First-principles data

We ran PBE0-D3(BJ) on the gas-phase reaction HfI4 + H2O → HfI3(OH) + HI (remark: not checked against measurements) and found that its reaction enthalpy at 298 K is 4.0 kJ/mol and its reaction entropy at 298 K and 1 bar is 25 J/(mol K).
We ran PBE0-D3(BJ) on the gas-phase reaction Rh(CH2CHCH2)3 → RhH(CH2CHCH2)2 + CH2CCH2 (remark: not checked against measurements) and found that its reaction enthalpy at 298 K is 187.8 kJ/mol and its reaction entropy at 298 K and 1 bar is 182 J/(mol K).
When the gas-phase reaction Hf(CH3)2Cp2 → Hf(CH3)Cp2 + CH3 is calculated with RPBE//PBE0-D3(BJ) (remark: not checked against measurements), the reaction enthalpy at 298 K is 236.2 kJ/mol.
When the gas-phase reaction Si(CH3)2(N(CH3)2)2 + cyclo[NHSiH2NHSiH2] → Si(CH3)2(N(CH3)2)(cyclo[NSiH2NHSiH2]) + HN(CH3)2 (second reactant: a molecular model of a silazane ring of two Si; surface modeled: silicon nitride) is calculated with ωB97M-V//ωB97X-D3(BJ) (remark: not checked against measurements; a structure keeps a stray imaginary mode), the reaction enthalpy at 298 K is -26.4 kJ/mol, the Gibbs energy of reaction at 100 °C and 1 bar is -29.2 kJ/mol, the Gibbs energy of reaction at 200 °C and 1 bar is -29.6 kJ/mol, the Gibbs energy of reaction at 300 °C and 1 bar is -29.8 kJ/mol and the Gibbs energy of reaction at 400 °C and 1 bar is -30.0 kJ/mol.
We ran CCSD(T)//PBE0-D3(BJ) on the gas-phase reaction HfEt(NMe2)3 → HfH(NMe2)3 + C2H4 (remark: not checked against measurements) and found that its reaction enthalpy at 298 K is 111.8 kJ/mol.
When the gas-phase reaction Zn(acac)2 + HF → ZnF(acac) + Hacac (acac: acetylacetonato) is calculated with ωB97M(2)//PBE0-D3(BJ) (remark: not checked against measurements), the reaction enthalpy at 298 K is 63.8 kJ/mol.
When the reaction of MoF$_{5}$ with SiH$_{4}$ to form Mo(SiH$_{3}$)F$_{4}$ and HF in the gas phase is calculated with r2SCAN-D4//ωB97X-D3(BJ) (remark: not checked against measurements), the reaction enthalpy at 298 K is 80.8 kJ/mol.
We ran ωB97M(2)//PBE0-D3(BJ) on the gas-phase reaction Ti(N(CH3)2)4 → Ti(CH3NCH2)(N(CH3)2)2 + HN(CH3)2 (remark: not checked against measurements) and found that its reaction enthalpy at 298 K is 208.7 kJ/mol.
We ran ωB97M-V//PBE0-D3(BJ) on the gas-phase reaction NiHBr → Ni + HBr (remark: not checked against measurements; a ground state's spin is unsure; the program warned about an electronic state) and found that its reaction enthalpy at 298 K is 182.2 kJ/mol, its Gibbs energy of reaction at 298 K and 1 bar is 154 kJ/mol, its Gibbs energy of reaction at 500 K and 1 bar is 134 kJ/mol and its Gibbs energy of reaction at 700 K and 1 bar is 115 kJ/mol.
We ran r2SCAN-D4//PBE0-D3(BJ) on the gas-phase reaction Ni(tmeda)Cl2 → Ni(tmeda)Cl + Cl (tmeda: tetramethylethylenediamine) (remark: not checked against measurements) and found that its reaction enthalpy at 298 K is 370.8 kJ/mol.
We ran ωB97M-V//PBE0-D3(BJ) on the gas-phase reaction SiMe3(NEt2) → SiMe3(NHEt) + C2H4 (remark: not checked against measurements) and found that its reaction enthalpy at 298 K is 73.1 kJ/mol, its Gibbs energy of reaction at 298 K and 1 bar is 22 kJ/mol, its Gibbs energy of reaction at 500 K and 1 bar is -14 kJ/mol and its Gibbs energy of reaction at 700 K and 1 bar is -50 kJ/mol.
We ran PBE0-D3(BJ) on the gas-phase reaction Al(N(CH3)2)2Cp → Al(N(CH3)2)(CH3N)Cp + CH3 (remark: not checked against measurements) and found that its reaction enthalpy at 298 K is 336.0 kJ/mol and its reaction entropy at 298 K and 1 bar is 184 J/(mol K).
When the gas-phase silylation Al(CH3)3 + SiH4 → Al(SiH3)(CH3)2 + CH4 is calculated with r2SCAN-D4//ωB97X-D3(BJ) (remark: not checked against measurements), the reaction enthalpy at 298 K is -6.5 kJ/mol.
We ran PBE0-D3(BJ) on the gas-phase reaction Ir(Me-amd)(CO)2 → Ir(Me-amd)(CO) + CO (Me-amd: N,N'-dimethylacetamidinate) (remark: not checked against measurements) and found that its reaction enthalpy at 298 K is 292.7 kJ/mol and its reaction entropy at 298 K and 1 bar is 155 J/(mol K).
When the gas-phase reaction CH3NHCH2CH2N(CH3)CH3 → CH3N(CH3)CHCH2 + CH3NH2 is calculated with r2SCAN-D4//PBE0-D3(BJ) (remark: not checked against measurements), the reaction enthalpy at 298 K is 36.3 kJ/mol.
We ran PBE0-D3(BJ)//ωB97X-D3(BJ) on the gas-phase ligand exchange Ru(EtCp)(dmpd) + AlH3 → RuH(dmpd) + AlH2(EtCp) (dmpd: 2,4-dimethylpentadienyl) (remark: not checked against measurements) and found that its reaction enthalpy at 298 K is 205.6 kJ/mol.
When the gas-phase reaction RuI3 + NH3 → RuI2(NH2) + HI is calculated with CCSD(T)//PBE0-D3(BJ) (remark: not checked against measurements; the program warned about an electronic state), the reaction enthalpy at 298 K is 65.4 kJ/mol.
We ran PBE0-D3(BJ)//ωB97X-D3(BJ) on the bimolecular gas-phase exchange SiH$_{2}$Cl$_{2}$ + Zn(C$_{2}$H$_{5}$)$_{2}$ → SiH$_{2}$ClCH$_{2}$CH$_{3}$ + Zn(C$_{2}$H$_{5}$)Cl (remark: not checked against measurements) and found that its reaction enthalpy at 298 K is -84.4 kJ/mol.
We ran r2SCAN-D4//PBE0-D3(BJ) on the gas-phase reaction RhH(PF3)4 + NH3 → Rh(NH2)(PF3)4 + H2 (remark: not checked against measurements; a species has a lower, rearranged form) and found that its reaction enthalpy at 298 K is 259.8 kJ/mol.
We ran CCSD(T)//ωB97X-D3(BJ) on the gas-phase reaction NH3 + Si(O)(OSiH3)2 → Si(OH)(NH2)(OSiH3)2 (second reactant: a molecular model of a silanone, which is an Si=O; surface modeled: silica) (remark: not checked against measurements) and found that its reaction enthalpy at 298 K is -254.5 kJ/mol.
When the bimolecular gas-phase insertion step SiCl2 + RhCl3 → Rh(SiCl3)Cl2 is calculated with PW6B95-D3(BJ)//ωB97X-D3(BJ) (remark: the same calculation in ωB97M-V missed its lab check on transition metals' reaction enthalpies; a ground state's spin is unsure), the reaction enthalpy at 298 K is -312.7 kJ/mol.
We ran CCSD(T)//PBE0-D3(BJ) on the gas-phase reaction Mg(OiPr)2 + H2O → Mg(OH)(OiPr) + iPrOH (remark: not checked against measurements) and found that its reaction enthalpy at 298 K is 4.4 kJ/mol.
When the gas-phase reaction AlF → Al + F is calculated with r2SCAN+rVV10//PBE0-D3(BJ) (remark: not checked against measurements), the reaction enthalpy at 298 K is 668.0 kJ/mol.
We ran r2SCAN-D4//ωB97X-D3(BJ) on the gas-phase reaction Hf(N(CH3)2)3Cp + cyclo[CH2SiH2CH2SiH2] → Hf(CH2SiH2CH2SiH2N(CH3)2)(N(CH3)2)2Cp (second reactant: a molecular model of a carbosilane ring of two Si; surface modeled: a low-k organosilicate) (remark: not checked against measurements) and found that its reaction enthalpy at 298 K is -63.1 kJ/mol.